La-Ag-Pd compound La₂Ag₃Pd [Pmm2, No. 25] | r2SCAN+rVV10 | theoretical bandgap: 0.00 eV
SrCuS₂ (strontium copper sulfide) [P4/mmm, No. 123] | HSE06 | theoretical bandgap: 0.00 eV
layered perovskite Ca₂Nb₂O₇ [P2₁, No. 4] | r2SCAN+D3(BJ)-ATM | theoretical bandgap: 3.60 eV; vs experiment: Ca2Nb2O7 (phase not stated): band gap = 4.3 eV (powder)
C₆H₈Ga₂O₄ [P1̄, No. 2] | DD-r2SCANH | theoretical bandgap: 5.18 eV